Task: estimate the rev-vdW-DF2 result for the reaction Ru(C2H5)Cp(CO)* → RuCp(CO)* + C2H5* on Ru(10-15) (remark: the barrier may be far too high, as the path may not begin at the reactant's lowest pose).
Answer: Ru–C distance in the transition state, breaking bond 2.47 Å, TS imaginary mode frequency with a frozen slab (absolute value) 280 cm^-1, q_Bader(ads) at the TS -0.75 e and ZPE correction to E_a,fwd -0.04 eV